Computed values

the water-solvated [Zr(C<sub>6</sub>H<sub>10</sub>NO<sub>4</sub>)(OH)(H<sub>2</sub>O)<sub>2</sub>] complex (capped octahedral, singlet, ligand bound by 2 alcohol O, 1 amine N and 1 carboxyl O; ligand, in any protonation state: bicinate) was studied in B3LYP-D4/C-PCM with 12 explicit outer waters, where its number of hydrogen bonds accepted from the outer waters equals 7.
Within DLPNO-CCSD(T)/CBS//B3LYP-D4 plus ωB97M-V/SMD solvation, the aqueous cleavage of the Ge-O bond of GeH2(SiH3)-OH (a cluster model of SiGe) by HF (3 further explicit waters, etchant at 1 mol/L, associative path) (remark: this method missed its lab check; the change with temperature is unreliable) is found to have a log10 of the Eyring rate per bond in s⁻¹ (80 °C, 1 mol/L of etchant) of -0.7.
Within PBEsol ΔSCF on r²SCAN+rVV10 geometries, an O atom (bonded to H and C; donating an H bond to O) of intact adsorbed acetic acid on amorphous Ta<sub>2</sub>O<sub>5</sub> bearing 4.7 OH groups per square nanometer (surface coverage 0.79 nm⁻²) (remark: its lab check passed, but had no case like this; one small patch, and a learned potential made the glass; the surface is metastable, as it has a lower form; at best metastable, as a reacted form is lower) is found to have a core-level O 1s binding energy (from the vacuum level of the adsorbate-free surface, calibrated to one measured line) of 538.57 eV and a core-level O 1s binding-energy shift (relative to the substrate's own line) of 3.23 eV.
An O atom (in OH; bonded to H, and to 3 W of the surface) of the adsorbed product of the step H2O → OH* + H* (H2O dissociates at a bond to H) on bare W(110) (coverage 0.88 per nm²) was studied in r²SCAN ΔSCF on r²SCAN+rVV10 geometries (remark: not checked against measurements; the product may have lower forms), where its core-level O 1s binding-energy shift (relative to O bonded to 2 H in gaseous H2O, after adding the adsorbate-free surface's work function) equals -2.30 eV, its initial-state part of the O 1s shift (relative to O bonded to 2 H in gaseous H2O, after adding the adsorbate-free surface's work function) equals 2.66 eV and its final-state (screening) part of the O 1s shift (relative to O bonded to 2 H in gaseous H2O, after adding the adsorbate-free surface's work function) equals -4.96 eV.
Within r²SCAN+rVV10, a germanium adatom on platinum (111) (remark: the program warned about an electronic state) is found to have a distance to the nearest Pt atom (at the easiest hop's saddle) of 2.37 Å, a height above the clean surface's outermost atom (at the easiest hop's saddle) of 1.90 Å, a Bader charge (at the easiest hop's saddle) of 0.68 e and a magnitude of its Hirshfeld spin moment (at the easiest hop's saddle) of 0.00 μB.
the gas-phase abstraction Ru(Me-amd)2(CO)2 + OH → Ru(CH3NC(CH2)NCH3)(Me-amd)(CO)2 + H2O (Me-amd: N,N'-dimethylacetamidinate) was studied in PW6B95-D3(BJ)//ωB97X-D3(BJ) (remark: the same calculation in ωB97M-V missed its lab check on activation energies), where its activation enthalpy at 298 K (from separated reactants, doublet path) equals -13.2 kJ/mol.
An In atom (bonded to 6 O at 2.12 to 2.36 Å) in amorphous In-Ga oxide (In:Ga = 2:1) (defect-free, quenched sample 4) was studied in HSE06 on r²SCAN geometries (remark: such values missed their lab check, which had only other elements; a learned potential made the glass), where its quadrupole coupling C_Q of ¹¹⁵In equals -173 MHz.
One impact of a neutral 25 eV C atom on bare Si(100)-p(2×2) surface with asymmetric dimers (normal incidence, aimed 0.1 Å from the topmost Si atom, impact parameters 0.10 Å to top-layer Si and 1.82 Å to Si lying 1.4 Å below the top, slab temperature 0 K, depth measured from the topmost host atom (negative above it)) was studied in r²SCAN molecular dynamics (remark: one trajectory, not a mean), where its distance from the projectile to its nearest atom (at 22.1 fs) equals 2.66 Å and its distance from the projectile to its nearest atom (at 29.5 fs) equals 3.54 Å.
Within LAK ΔSCF on r²SCAN geometries, an O atom (of a hydroxyl; neighbours In at 2.12 Å (which has 6 O), In at 2.28 Å (5 O); H at 0.984 Å; 0.98 Å from the defect) at interstitial H (charge -1; as a hydroxyl; nearest metals Ga at 2.4 Å, In at 2.5 Å, In at 2.6 Å, Ga at 2.9 Å and In at 3.1 Å) in amorphous In-Ga-Zn oxide (In:Ga:Zn = 3:1:1) (remark: a learned potential made the glass; it may ionize in a larger cell; metals trap two of the electrons, and in HSE06 such forms are almost never as stable as charge +1; includes a lasting rearrangement of the glass; without the cell's charged background, about 0.2 eV higher per unit of positive charge) is found to have a core-level O 1s binding-energy shift (relative to its element's mean in the defect-free film) of 0.30 eV.
The band of the antisymmetric C-H stretch of CH3 bonded to Pt (4 modes per cell) at the reacting site after the step Pt(MeCp)Me3 → Pt(MeCp)Me2* + Me* on Ru(0001), with a quarter layer of O in hcp hollows (2×2) (1.0 nm² cell) was studied in DFT (PBEsol) (remark: not checked against measurements; the product may have lower forms), where its infrared intensity (per cell, field normal to the surface) equals 10 km/mol.
H overlayer of adatoms on Al-terminated Ni<sub>2</sub>Al<sub>3</sub>(10-11) (cell cross-section 1.21 nm^2) was studied in rev-vdW-DF2 (remark: the surface itself rearranges; at best metastable in rev-vdW-DF2), where its work function (24.0 per nm²) equals 4.93 eV and its mean Bader charge per adsorbate (24.0 per nm²) equals -0.73 e.
Within r²SCAN+rVV10//rev-vdW-DF2, SiH<sub>2</sub>I<sub>2</sub> adsorbed on Si-terminated PtSi(011) (b < a < c) precovered with 6.3 I nm⁻² (cell cross-section 1.58 nm^2) (remark: the same calculation in rev-vdW-DF2 missed its lab check on clean surfaces; the surface itself rearranges) is found to have an adsorption energy (negative if bound) of -0.52 eV.
thermal HfSi ALD on Si-terminated HfSi(210) (b < c < a) using a HfCl<sub>4</sub>/SiH<sub>3</sub>CH<sub>3</sub> pulse sequence (doses: 10 Pa for 2 s then 100 Pa for 10 s, with 5 s purges) was studied in a mean-field microkinetic model on optB88-vdW//rev-vdW-DF2 (worse than guessing on published processes) (remark: this model missed its lab check; saturation is unsure, as dense layers rebuild the surface; no growth of HfSi; that may be false, as this functional puts deposition too far uphill), where its net Hf growth per cycle (100 °C) equals 0.00 atoms/nm² and its net Si growth per cycle (100 °C) equals 0.00 atoms/nm².
an individual palladium atom on a bare (0001)-oriented alpha-Al<sub>2</sub>O<sub>3</sub> substrate was studied in DFT (PBEsol) (remark: the same calculation in r2SCAN+rVV10 missed its lab check on barriers), where its hopping diffusion barrier in the easiest direction equals 0.290 eV.
One Br atom captured by the Pt monovacancy in PtAl<sub>2</sub> (Fm-3m) (Br adjacent to 8 Al) was studied in RPBE on rescaled r²SCAN geometries (remark: not checked against measurements; the lowest interstitial has a host atom off its site, which may take a high barrier to reach; in the undisturbed crystal it would dissolve less, bind to vacancies much more strongly and perhaps move faster), where its binding energy of interstitial Br to the vacancy (positive if they attract, without zero-point energy) equals 2.27 eV and its binding energy of interstitial Br to the vacancy (positive if they attract, with zero-point energy from r2SCAN) equals 2.27 eV.
Within HSE06 ΔSCF on r²SCAN+rVV10 geometries, a Cl atom (bonded to Si, and to Ti of the surface) of intact adsorbed SiH2Cl2 on hydroxylated anatase TiO2(001), with 4.7 terminal OH per nm² (coverage 0.78 per nm²) (remark: not checked against measurements; the real surface's full reconstruction is left out; partly dissociated, with a bond stretched by over 18%) is found to have a core-level Cl 2p3/2 binding-energy shift (relative to Cl bonded to Si in gaseous SiH2Cl2) of -2.21 eV.
Within r2SCAN meta-GGA, a Ga atom (bonded to 4 O; 3.74 Å from the defect) at interstitial H (charge -1; as H on metal; nearest metals Ga at 1.7 Å, Zn at 1.8 Å, Ga at 2.2 Å, Zn at 3.0 Å and Ga at 3.1 Å) in amorphous Ga-Zn-O with Ga:Zn = 2:1 (remark: not checked against measurements; a learned potential made the glass; usually not the lowest form at this charge; without the cell's charged background, about 0.2 eV higher per unit of positive charge; with the core hole its sign may differ) is found to have an initial-state Ga 1s binding-energy shift (relative to its element's mean in the defect-free film) of -0.34 eV and an initial-state Ga 1s binding-energy shift (relative to the same atom without the defect) of -0.16 eV.
Bi on the Zr site in monoclinic ZrO<sub>2</sub> (charge 0, spin 1/2, about C1 symmetry, nucleus: O with 3 Zr at 2.16 to 2.27 Å and 1 Bi at 2.28 Å, 2.28 Å from the atom with the most spin) was studied in r²SCAN on HSE06 geometries (remark: this charge is never the stable one), where its quadrupole coupling eQVzz/h of ¹⁷O equals -2.08 MHz and its net spin on the atom (in its Voronoi cell) equals 0.095 electrons.
The reaction Si-N + CH3OH → Si-OCH3 + H-N of one molecule with one Si-N bond in amorphous SiOCN with 11 at.% H (Si<sub>40</sub>O<sub>40</sub>N<sub>18</sub>C<sub>10</sub>H<sub>14</sub> model) (at one 1.78 Å bond picked as typical, with the attacked Si bonded to 1 O, 2 N and 1 C, and the leaving N to 3 Si at angles of 109° and 126° to the bond, in the product) was studied in r²SCAN+rVV10 (remark: the glass is a bond-switching model; the attacked bond doesn't fully break), where its Bader charge of the attacked Si equals 3.08 e, its Bader charge of the leaving N equals -2.04 e, its Bader charge of the molecule's O equals -1.36 e and its Bader charge of the transferred H equals 0.48 e.
The band of the bend of OH bonded to Si (mixed with the Si-O stretch of OH bonded to Si; 2 modes per cell) at the reacting site before the step O-HfBr3* + NH3 → O-HfBr2(NH2)* + HBr (earlier: HfBr4 binds at O-H and loses Br as HBr) on α-cristobalite SiO<sub>2</sub>(101) surface with 4.9 single silanol groups per nm² (supercell cross-section 1.6 nm²) was studied in DFT (PBEsol) (remark: not checked against measurements; rough, from few k-points), where its infrared intensity (per cell, summed over both in-plane directions) equals 210 km/mol.
Within HISS, an O vacancy in wurtzite BeO (spin magnetic moments of 0 and 1 μB in charge states +2 and +1, respectively) (remark: such values missed their lab check) is found to have an emission width at 0 K (electron capture at charge +2) of 0.91 eV and an emission width at 0 K (hole capture at charge +1) of 0.98 eV.
a gallium vacancy near the interface of SiO<sub>2</sub> with the (1-100) surface of GaN (6.3 Å into the GaN from interface 1, at a site bonded to 4 N, Fermi level at the VBM of GaN, against α-Ga) was studied in HISS (remark: one site in one model; a broken-symmetry spin state; a hybrid's energy for a metal is a doubtful reference; not checked against measurements), where its formation energy (charge +1) equals 6.70 eV.
Atomic carbon adsorbed on the (111) surface of Co (Fm-3m) (bulk-terminated stepped (332) surface, B-type close-packed step with a triangular microfacet, 11.3 Å terraces, C at the step, one per 7.3 Å of step length, coordinated to 1 Co at the step foot, 2 on the terrace and 2 at the step edge) was studied in r²SCAN+rVV10 on rescaled PBEsol geometries, where its magnetic moment of C equals 0.1 μB.
Within DD-PBE0 on HSE06 geometries, a B–Ti defect pair (B<sub>Mg</sub>–Ti<sub>Mg</sub>) in B1 MgO (charge -1, spin 1, about Cs symmetry, nucleus: B with 1 O at 1.35 Å, 1 Ti at 2.17 Å and 2 Mg at 2.51 Å, part of the defect, 2.17 Å from the atom with the most spin) (remark: the sign means little, as η is near 1) is found to have a quadrupole coupling eQVzz/h of ¹¹B of -3.18 MHz.
The etch step (*Ge)(*Si)GeF2 + F2(g) → (*Ge)GeF3 + *SiF (F2 breaking the Ge-Si back bond; once the site has reacted with 1 F2) on Si<sub>0.5</sub>Ge<sub>0.5</sub>(100)-(2×1):F (one F per dimer atom) (at the Ge coordinated before reaction to two F (1.72, 1.78 Å), one Si (2.40 Å) and one Ge (2.43 Å), the 2.40 Å bond breaking, 1.22 nm² cell) was studied in HSE06-D3(BJ)//r²SCAN+rVV10 (remark: not checked against measurements; one random arrangement of the alloy), where its reaction energy (from the separated reactants to the product, at the best site found) equals -6.53 eV.
the elementary step Ir(CH<sub>2</sub>CHCH<sub>2</sub>)<sub>3</sub>* → Ir(CH<sub>2</sub>CHCH<sub>2</sub>)<sub>2</sub>* + CH<sub>2</sub>CHCH<sub>2</sub>* on Ir(111) in the presence of 3.1 preadsorbed CH<sub>2</sub>CHCH<sub>2</sub> per nm² (cell cross-section 1.61 nm^2) was studied in rev-vdW-DF2 (remark: this method missed its lab check on clean surfaces' barriers), where its activation barrier from the adsorbed reactant equals 0.49 eV.
Within LAK ΔSCF on r²SCAN geometries, an O atom (neighbours Ga at 1.94 Å (which has 5 O), In at 2.05 Å (6 O), In at 2.09 Å (6 O)) in amorphous In-Ga-O with In:Ga = 3:1 (melt-quench model no. 7, without defects) (remark: not checked against measurements; a learned potential made the glass) is found to have a core-level O 1s binding-energy shift (relative to its element's mean in the defect-free film) of -0.29 eV.
Within r²SCAN-D4/SMD//B3LYP-D4, H<sub>2</sub>O<sub>2</sub> cleavage of the Si–N bond in SiF<sub>3</sub>–N(SiH<sub>3</sub>)<sub>2</sub> (Si3N4 cluster model) in aqueous solution, without O–O bond scission (3 additional explicit water molecules, 1 M etchant, associative mechanism, second alternative to the lowest pathway found) (remark: this method missed its lab check; ωB97M-V's Si-N barriers are far below those from measured etch rates) is found to have a Gibbs energy barrier at 25 °C (largest rise from the reactants or any minimum reached first) of 44.4 kJ/mol.
Within r2SCAN meta-GGA, an In atom (bonded to 6 O; 2.80 Å from the defect) at interstitial H (charge +1; as a hydroxyl; nearest metals Ga at 2.4 Å, Ga at 2.5 Å, In at 2.5 Å, Ga at 2.6 Å and In at 2.8 Å) in amorphous In-Ga-O with In:Ga = 1:2 (remark: not checked against measurements; a learned potential made the glass; without the cell's charged background, about 0.2 eV higher per unit of positive charge; with the core hole its sign may differ) is found to have an initial-state In 1s binding-energy shift (relative to its element's mean in the defect-free film) of 0.48 eV and an initial-state In 1s binding-energy shift (relative to the same atom without the defect) of 0.39 eV.
Within ωB97X-D3(BJ), the transition structure for gas-phase silyl-group transfer between Mo(CH<sub>2</sub>CHCH<sub>2</sub>)<sub>4</sub> and SiH<sub>4</sub> to form Mo(CH<sub>2</sub>CHCH<sub>2</sub>)<sub>3</sub>(SiH<sub>3</sub>) and CH<sub>3</sub>CHCH<sub>2</sub> (singlet reaction channel) is found to have a Mo-C distance (breaking bond) of 2.41 Å, a Mo-C Mayer bond order (breaking bond) of 0.78, a H-Si distance (breaking bond) of 1.79 Å, a H-Si Mayer bond order (breaking bond) of 0.29, a Mo-Si distance (forming bond) of 2.59 Å and a Mo-Si Mayer bond order (forming bond) of 0.66.
Within HSE06 on r²SCAN geometries, a Ga atom (bonded to 4 O; to 5 O without the defect; 2.03 Å from the defect) at an O vacancy (charge 0; the missing O was bonded to 1 In, 2 Ga and 1 Zn; nearest metals In at 1.6 Å, Ga at 2.0 Å, Zn at 2.1 Å, Ga at 2.2 Å and Zn at 3.6 Å) in amorphous indium gallium zinc oxide with an atomic ratio of In:Ga:Zn = 1:3:2 (remark: such values missed their lab check; a learned potential made the glass) is found to have a quadrupole coupling C_Q of ⁷¹Ga of -16.1 MHz.
Within TASK on r²SCAN+rVV10 geometries, a shorted capacitor of polar (Pca21) Hf0.5Zr0.5O2 (001) on Ti-ended TiN(111) and under Nb-ended NbN(111) (8 cation planes thick, ordered alloy, rock-salt TiN and rock-salt NbN strained to fit the film, abrupt single-domain model, polarization counted from cubic fluorite) (remark: not checked against measurements; an electrode reconstructed; electrons in the film probably pin an interface's barrier) is found to have a difference between the polarities in the two interfaces' mean electron barrier (polarized up minus down) of -0.15 eV.